The etch step *OH + *OH → *O + H2O(g) (H2O forming from OH and a neighbouring OH; once the site has reacted with 2 HCl) on pristine amorphous Al2O3 (site O initially bonded to H (0.97 Å), Al (1.85 Å), Al (1.88 Å) and Al (2.40 Å), breaking the 0.97 Å bond, 1.11 nm² cell) was studied in rev-vdW-DF2//r2SCAN+rVV10 (remark: not checked against measurements; a higher saddle may lie on the way; includes a rearrangement after desorption; one patch of a glass that a learned potential made; the initial surface may have a lower form), where its effective activation energy Ea,eff (largest rise from any state to any subsequent state, desorption included) equals 2.03 eV.
an O vacancy with added 2 F near the interface of nitrided SiO2 on the polar faces of 4H-SiC (nitrided a-SiO2 on 4H-SiC(0001), Si face, interface 1, 0.9 Å into the SiO2) was studied in hybrid DFT (HSE06) (remark: one site in one model; not checked against measurements), where its binding energy (positive if bound) relative to 2 separate atoms of interstitial F 5.3 Å into the amorphous SiO2 (Fermi level at the VBM of 4H-SiC) equals 7.95 eV, its binding energy (positive if bound) relative to 2 separate atoms of interstitial F 5.3 Å into the amorphous SiO2 (Fermi level at mid-gap of 4H-SiC) equals 5.30 eV and its binding energy (positive if bound) relative to 2 separate atoms of interstitial F 5.3 Å into the amorphous SiO2 (Fermi level at the CBM of 4H-SiC) equals 2.17 eV.
Within RPBE ΔSCF on r2SCAN+rVV10 geometries, a C atom (in C9H17N2Zr; bonded to 3 H and N; one of 4 alike) of reacted ZrCp(NMe2)3 (split into C9H17N2Zr (on Si and Ti) and C2H6N (on Ti)) on bare TiSi2 (001) substrate (C54 phase) (surface concentration Γ = 0.64 nm⁻²) (remark: its lab check passed, but had no case like this; the thin slab distorts; the surface is metastable, as it has a lower form; other products may be lower) is found to have a C 1s binding energy (referenced to the Fermi level, calibrated to one measured line) of 285.48 eV.
the metathesis reaction HfF4 + SiCl4 → HfClF3 + SiCl3F in the gas phase was studied in ωB97M-V//ωB97X-D3(BJ) (remark: not checked against measurements; part of the path wasn't followed, so the barrier may be higher), where its enthalpy barrier at 298 K for the singlet channel relative to the free reactants equals 39.0 kJ/mol.
A Sn interstitial defect in B1 MgO (at the global minimum of its migration energy profile) was studied in hybrid DFT (HSE06) (remark: not checked against measurements), where its lowest eigenvalue of the elastic dipole tensor in charge state +2, with the Fermi level at the VBM (positive for lattice expansion) equals 37.3 eV, its second-largest principal value of the elastic dipole tensor Pij at q = +2 with the Fermi level at the valence band edge (positive sign for expansion) equals 37.3 eV and its largest principal value of the elastic dipole tensor in charge state +2 with the Fermi level at the VBM (positive for lattice expansion) equals 46.0 eV.
Substitutional Sc on the Hf site in polar orthorhombic HfO2 [Pca2_1, No. 29] (defect charge 0, electron spin 1/2, point symmetry ~C1) was studied in hybrid DFT (HSE06) (remark: a lower, rearranged state exists; the electron may be partly the host's own), where its net spin magnetization summed over all Hf sites equals -0.03 electrons, its net spin magnetization summed over all O sites equals 1.04 electrons and its net spin magnetization summed over all Sc sites equals -0.01 electrons.
Within DFT (r2SCAN), O at an interstitial site in amorphous In-Zn oxide (In:Zn = 2:1 at. ratio) (at a site where it rests at charge 0 as a peroxide ion, with O bonded to In at 2.26 Å, In at 2.31 Å, In at 2.34 Å, and O bonded to In at 2.22 Å, In at 2.33 Å, Zn at 2.47 Å) (remark: a learned potential made the glass; not checked against measurements, and a related check on crystals missed; one site in one model; includes a lasting rearrangement of the glass) is found to have a (0/-2) charge transition level above the VBM of 0.41 eV.
Within r2SCAN on HSE06 geometries, interstitial Mn in zinc-blende SiGe [F-43m] (an ordered alloy, charge 0, spin 3/2, about C3v symmetry, nucleus: Mn with 4 Si at 2.43 to 2.53 Å and 6 Ge at 2.77 to 2.86 Å, part of the defect and with the most spin) (remark: the ground state is unsure) is found to have a net spin within the atom's Voronoi cell of 3.279 electrons.
A Ga atom (bonded to 4 O; 3.00 Å from the defect) at interstitial H (charge -1; as H on metal; nearest metals Zn at 1.6 Å, In at 1.9 Å, Ga at 2.5 Å, Ga at 3.0 Å and Ga at 3.4 Å) in amorphous In-Ga-Zn oxide (In:Ga:Zn = 1:1:2) was studied in DFT (r2SCAN) (remark: not checked against measurements; a learned potential made the glass; usually not the lowest form at this charge; includes a lasting rearrangement of the glass; without the cell's charged background, about 0.2 eV higher per unit of positive charge; with the core hole its sign may differ), where its initial-state Ga 1s binding energy relative to the average for gallium in the defect-free film equals -0.26 eV and its initial-state chemical shift of the Ga 1s XPS binding energy from the same atom's defect-free value equals -0.09 eV.
Within r2SCAN on HSE06 geometries, a H interstitial defect next to a Si antisite on the Hf site in zircon-type HfO4Si (charge +2, spin 1/2, about C1 symmetry, nucleus: O with 1 Si at 1.61 Å and 2 Hf at 2.11 to 2.26 Å, 2.61 Å from the atom with the most spin) (remark: in a test radical the isotropic part was over 25% off the all-electron value) is found to have a ¹⁷O isotropic hyperfine coupling constant of -5.51 MHz and an axial component of the ¹⁷O hyperfine tensor, (A∥ − A_iso)/2 of -10.2 MHz.
Within harmonic transition-state theory on r2SCAN+rVV10//rev-vdW-DF2, the elementary step CH3CH2I* + * → CH3CHI* + H* on Ni(111) (remark: the same calculation in rev-vdW-DF2 missed its lab check on barriers; the path may rise further; only an estimate, as no saddle converged; a reactant or product has no intact minimum; further bonds break past the saddle) is found to have a log10 of the rate constant of the forward reaction in s⁻¹ at 200 °C of 9.3, a log10 of the rate constant of the forward reaction in s⁻¹ at 300 °C of 9.7, a log10 of the rate constant of the forward reaction in s⁻¹ at 400 °C of 9.9 and a log10 of the reactive sticking probability at 300 °C of 0.0.
Hf-N scission by HF at an oxidized Hf nitride surface (aqueous, cluster model Hf(OH)3-NH2) (explicit solvation by 3 further H2O, 1 mol dm⁻³ etchant, mechanism in which the metal first coordinates the new ligand) was studied in LC-ωPBE-D3(BJ)/SMD//B3LYP-D4 (remark: this method missed its lab check; includes the metal's uptake of water; the metal may hold too few waters), where its Gibbs free energy of the reactant complex relative to the separated reactants at 25 °C equals -130.2 kJ/mol, its G(TS1) − G(separated reactants) for Hf–F formation at 25 °C equals -87.0 kJ/mol, its G(intermediate) − G(separated reactants) at 25 °C (bond intact, new non-aqua ligand on the metal) equals -167.8 kJ/mol, its ΔG of TS2 vs. separated reactants (Hf–N cleavage, 25 °C) equals -110.1 kJ/mol and its relative free energy of the product complex (PC) at 25 °C, with the sum of the isolated reactants set to zero equals -159.4 kJ/mol.
A surface Co atom (bonded to 9 Co, and to Cl of the adsorbate; 0.1 Å above the adsorbate-free surface's top heavy atom; one of 6 alike) beside the adsorbed product of the step TiCl3* → TiCl2* + Cl* (earlier: TiCl4 dissociates at its bond to Cl) on bare Co(0001) (coverage 1.19 per nm²) was studied in r2SCAN ΔSCF on r2SCAN+rVV10 geometries (remark: its lab check passed, but had no case like this; the product may have lower forms; about the mean of a spin-split line), where its ΔBE(Co 2p3/2) vs. the substrate peak equals -0.12 eV, its initial-state contribution to the Co 2p3/2 core-level shift relative to the substrate peak equals -0.13 eV and its Co 2p3/2 XPS shift due to final-state effects, measured from the substrate's own peak equals 0.01 eV.
Within HSE06-D3(BJ) on r2SCAN+rVV10 geometries, one HF molecule on free-standing graphene with a four-atom hole (one C and its three neighbours) (remark: r2SCAN+rVV10 missed its lab check on the few such cases measured) is found to have a physisorption energy (negative if bound) of -0.164 eV.
the reaction Si(CH3)3(OSi(OH)3) + HF → Si(OH)(CH3)3 + SiF(OH)3 in aqueous solution (purely implicit solvation in pure water, undissociated molecules at 1 M) was studied in ωB97M-V/SMD//B3LYP-D4 (remark: checked against only a few measurements; the continuum hydrates HF too weakly), where its reaction free energy at 25 °C equals -28.4 kJ/mol and its electronic reaction energy equals -16.1 kJ/mol.
The reaction ScBr3* → Sc vacancy + ScBr3(g) at a top Sc atom (originally bonded to 6 F) on ScF3(100) at its sixfold site (1.62 nm² cell) was studied in HSE06-D3(BJ)//r2SCAN+rVV10 (remark: not checked against measurements; a state may be metastable; includes a rearrangement of the surface; the vacancy's form may be peculiar to r2SCAN+rVV10), where its energy required for desorption of the etch product equals 4.58 eV.
Within DFT (PBEsol), the band of the Ir-C stretch of CH3 bonded to Ir (one mode per cell) at the reacting site before the step Me* + H* → CH4 (earlier: CH4 dissociates at a bond to H) on bare Ir(111) (1.0 nm² cell) (remark: not checked against measurements) is found to have an IR intensity per cell with the field normal to the surface of 0.0 km/mol.
near-interfacial oxygen vacancy in the HfSiO4/Si(001) system (0.9 Å into the amorphous HfSiO4 from interface 1, the upper (001) face of Si against HfSiO4, total charge +1, reaction: among the atoms of Si-H-Si, a step that breaks Si-H and forms Si-Si, O-Hf and O-H) was studied in HISS + transition-state theory with a kT/h prefactor (remark: one path at one site in one model; a more direct path may be much lower; not checked against measurements), where its common logarithm of the forward rate coefficient in s⁻¹, with zero-point correction, at 125 °C equals -6.8, its common logarithm of the forward rate coefficient in s⁻¹, with zero-point correction, at 400 °C equals 1.5, its log10 of the reverse-reaction rate per second with zero-point vibrational energy correction, 125 °C equals -7.3 and its log10 of the reverse-reaction rate per second with zero-point vibrational energy correction, 400 °C equals 1.2.
The etch step (*Ge)GeBr3 + Br(g) → *Ge• + GeBr4(g) (Br• breaking the last Ge-Ge back bond; once the site has reacted with 2 HBr) on Ge(100)-(2×1), with one H on each dimer atom (1.28 nm² cell) was studied in RPBE//r2SCAN+rVV10 (remark: not checked against measurements; its electronic state is in doubt; without the halogen atom's spin-orbit coupling), where its energy of the adsorbed products relative to the separated reactants, before desorption equals -1.78 eV.
Within hybrid DFT (HSE06), interstitial H near the interface of ZrO2/SiO2 on Si(001) (1.0 Å into the amorphous ZrO2 from interface 3, the second interface of SiO2 with ZrO2, bonded to 1 O at charge +1, bonded to 2 Zr at charge -1) (remark: one site in one model; its depth differs with its charge) is found to have a net spin moment, q = -1 of 0.00 Bohr magnetons, a closest-neighbor bond length of the H atom, to Zr, charge state -1 of 1.992 Å and an IAO charge on the hydrogen atom (q = -1) of -0.36 e.
The 14 O atoms (those within 4 Å of the defect) at an O vacancy holding one H (charge +1; as H on metal; the missing O was bonded to 1 In, 1 Ga and 2 Zn; nearest metals Zn at 1.9 Å, Zn at 2.0 Å, Ga at 2.1 Å, In at 2.4 Å and In at 3.3 Å) in amorphous In-Ga-Zn-O (In:Ga:Zn = 2:3:1) was studied in DFT (r2SCAN) (remark: not checked against measurements; a learned potential made the glass; without the cell's charged background, about 0.2 eV higher per unit of positive charge), where its average O 1s XPS binding-energy shift (initial-state approximation, referenced to the same atoms without the defect) equals 0.02 eV.
The reaction As2(g) → As2* (adsorption of a growth species) on clean (2×2)-reconstructed InAs(111)B surface (1.92 nm² surface cell) was studied in rev-vdW-DF2//r2SCAN+rVV10 (remark: not checked against measurements; a bond of the slab itself opens), where its E_ads (negative for exothermic adsorption) equals -0.73 eV.
An O atom (bonded to 3 In; 2.20 Å from the defect) at an O vacancy (charge +2; the missing O was bonded to 3 In and 1 Ga; nearest metals In at 2.2 Å, Ga at 2.2 Å, In at 2.3 Å, In at 2.5 Å and In at 3.3 Å) in amorphous indium-gallium oxide (3:1 In:Ga) was studied in DFT (r2SCAN) (remark: such values missed their lab check; a learned potential made the glass; the structure isn't a minimum in HSE06), where its ¹⁷O quadrupole coupling C_Q (eQV_zz/h) equals 3.44 MHz and its ηQ equals 0.52.
the reaction Rh(EtCp)(chd)* → Rh(chd)* + (EtCp)* on Rh(211) precovered with 7.3 CO per nm² (1.78 nm² cell, chd: 1,3-cyclohexadiene) was studied in RPBE//rev-vdW-DF2 (remark: the barrier may be far too high, as the path may not begin at the reactant's lowest pose; a lower path may have been missed), where its transition-state energy relative to the gas-phase reactant equals 3.48 eV.
Within DD-PBE0 on HSE06 geometries, substitutional N on the O site next to substitutional Mg on the Zr site in monoclinic O2Zr (charge +2, spin 1/2, on the O site with 3 Zr at a mean 2.09 Å, about C1 symmetry, nucleus: N with 2 O at 1.31 to 1.36 Å, 1 Mg at 2.03 Å and 1 Zr at 2.63 Å, part of the defect and with the most spin) is found to have an isotropic part of the nitrogen-14 hyperfine tensor of 25.8 MHz, a ¹⁴N dipolar HFCC A_dip (A∥ = A_iso + 2A_dip) of 33.5 MHz, an e²Qq/h (¹⁴N) of 4.79 MHz and a net spin within the atom's Voronoi cell of 0.545 electrons.
the surface reaction CNH* → NH* + C* on HfSi(210) terminated by silicon (axes b < c < a) was studied in optB88-vdW//rev-vdW-DF2 (remark: not checked against measurements; the surface itself rearranges), where its reaction energy for separately adsorbed reactants and products equals -0.72 eV.
An O atom (bonded to 3 Ga; 2.79 Å from the defect) at interstitial H (charge +1; as a hydroxyl; nearest metals Ga at 2.5 Å, Ga at 2.5 Å, Ga at 2.8 Å, Ga at 2.9 Å and Ga at 3.2 Å) in a-Ga2O3 was studied in DFT (r2SCAN) (remark: not checked against measurements; a learned potential made the glass; includes a lasting rearrangement of the glass; without the cell's charged background, about 0.2 eV higher per unit of positive charge; with the core hole its sign may differ), where its initial-state O 1s binding energy relative to the average for oxygen in the defect-free film equals 0.38 eV and its initial-state chemical shift of the O 1s XPS binding energy from the same atom's defect-free value equals 0.04 eV.
Si–O bond cleavage in Si(OSiH3)(OH)2-OSiH3 (a cluster model of SiO2) by HF2⁻ in aqueous solution (with 4 extra explicit water molecules and 1 M etchant, via an associative route) was studied in B3LYP-D4/C-PCM (remark: this method missed its lab check), where its Gibbs free energy rise ΔG (25 °C, between the two barrier-defining points of ωB97M-V) equals 57.3 kJ/mol.
Within r2SCAN+rVV10//rev-vdW-DF2, the reaction Ru(PhEt)(chd)* → Ru(chd)* + PhEt* on Ru(10-15) precovered with 5.9 CO per nm² (1.69 nm² cell, PhEt: ethylbenzene, chd: 1,3-cyclohexadiene) (remark: the same calculation in rev-vdW-DF2 missed its lab check on clean surfaces' barriers; a bond is so stretched that an adsorbate may be little more than its pieces; an adsorbate's ring lies on the surface, and has nearly left its metal) is found to have a forward activation barrier from the adsorbed reactant of 0.09 eV.
Within DFT (r2SCAN), a Be interstitial defect next to substitutional B on the Ga site in wurtzite GaN (charge +2, Cs symmetry, local vibrational mode: the highest of 13, mainly a stretch of N-B) is found to have a fraction of the mode's kinetic energy localized on the defect's B atom of 0.67, a fractional contribution to the kinetic energy of the mode from one nitrogen atom located 1.46 Å from the defect boron of 0.23, a fraction of the mode's kinetic energy localized on the defect's Be atom of 0.07 and an angle between the c axis and the displacement of the defect B atom of 5 °.
Within r2SCAN ΔSCF on r2SCAN+rVV10 geometries, a C atom (bonded to 2 H, N and C) of intact adsorbed HNEtMe on bare Cu(111) surface (surface concentration Γ = 1.14 nm⁻²) (remark: not checked against measurements) is found to have an initial-state part of the C 1s shift (relative to C bonded to 2 H, N and C in gaseous HNEtMe, after adding the adsorbate-free surface's work function) of 1.66 eV.
Within rev-vdW-DF2, the reaction SiH4* → SiH3* + H* on Si-terminated CoSi2(111) precovered with 2.7 Me-amd per nm² (1.49 nm² cell, Me-amd: N,N'-dimethylacetamidinate) (remark: this method missed its lab check on clean surfaces' barriers; the layer rearranges into a lower form than its reference; the layer has a lower arrangement that the search missed; counts from the reactant's rearranged layer) is found to have a forward activation barrier from the adsorbed reactant of 0.77 eV and an activation energy of the reverse reaction from the separately adsorbed products of 1.75 eV.